DFT results

AM05 run on ordered Sn0.125Ge0.8125Si0.0625 (Cm), neutral interstitial Ge (Ge_i), 32-atom cell, from the pure elements (remark: doubtful: it includes the strain energy of another functional's geometry) finished: defect formation energy = 2.9 eV
N12 run on HfZr5NbN7 (R3m), neutral Zr vacancy (V_Zr) (site 5 of 5), 42-atom cell, from the pure elements (remark: doubtful: it includes the strain energy of another functional's geometry) finished: defect formation energy = 3.5 eV